Computed values

Task: estimate the PBEsol result for Na2Cu2BrClI2 in P3m1, #156 (superlattice, 2/2 stacking).
Answer: electron band mass 0.24 mₑ

Task: estimate the LDA result for a two-dimensional crystal of InSb2Se (remark: doubtful).
Answer: vacuum work function 5.5 eV

Q: What does PET-OMat-S (machine-learned potential) give for the Nb-Ta-Ti-Mo compound Nb3TaTiMo2 in R-3m, #166 (superlattice, 2/2 stacking)?
A: The Hill-averaged shear modulus GH is 32.26 GPa, the VRH-averaged elastic modulus E is 91.31 GPa, the elastic stiffness c11 is 217.7 GPa, the elastic stiffness c12 is 157.6 GPa, the elastic stiffness c13 is 158.4 GPa and the elastic stiffness c33 is 232.9 GPa.

Q: What does r2SCAN give for Ba2CuO3 in Immm?
A: The a-axis lattice constant is 3.801 Å, the b-axis lattice constant is 4.117 Å, the lattice parameter c is 13.05 Å, the ρ_calc is 6.281 g cm⁻³, the average nearest-neighbor distance is 2.195 Å and the avg. distance from Ba to its 7 NNs is 2.756 Å.

Q: What does PBEsol give for Sr2LiCuP2 (strontium lithium copper phosphide) in Pmm2, #25 (superlattice, 2/2 stacking)?
A: The volume is 21 Å³ per atom.

Q: What does BEEF-vdW give for Sn2MoWO8 (tin molybdenum tungsten oxide) in Imm2, #44 (superlattice, 1/1 stacking)?
A: The R at 589 nm is 14.29 %, the RI at 589 nm is 2.175, the 589 nm extinction coefficient is 0.263, the RI at 193 nm is 2.161 and the 193 nm extinction coefficient is 0.994.

Q: What does PBEsol give for the Nb-Ta-Al-Ga compound Nb2Ta2AlGa in P-6m2, #187 (superlattice, 1/1 stacking)?
A: The theoretical band-gap energy is 0.0 eV.

Task: estimate the PBEsol result for MnFeNi4Si2 (manganese iron nickel silicide) in P4/mmm, #123.
Answer: D(E) averaged from about 0.4 eV below to about 0.4 eV above EF 0.814 states/eV per atom, spin polarization near the Fermi level -36.05 % and maximum spin magnetic moment on a single atom 2.895 μ_B